With TM, we obtain for the neutral Br vacancy (V$_{Br}$) in InSb$_{2}$O$_{4}$Br (P4/mmm, #123) (supercell size: 32 atoms, reference: pure elements) (remark: doubtful: it includes the strain energy of another functional's geometry) a defect formation energy of 2.81 eV. With HSE, we obtain for CsKPdH$_{2}$ (I4mm, #107) a calculated width of the largest electronic gap close to E$_{F}$ of 1.702 eV and a calculated electronic gap between occupied and empty levels of 1.702 eV. With HISS, we obtain for a Sn atom occupying a Bi lattice site (Sn$_{Bi}$) in Sr$_{3}$Bi$_{2}$Se$_{6}$ (R$\bar{3}$m, #166) (site fraction 1/6) (remark: doubtful) a calculated width of the largest electronic gap close to E$_{F}$ of 0.591 eV. Calculations on the (10$\bar{1}$0) facet of La$_{3}$CSb (P6$_{3}$/mmc, #194) (18.1 Å thick layer) with rev-vdW-DF2 yield a workfunction of 3.26 eV.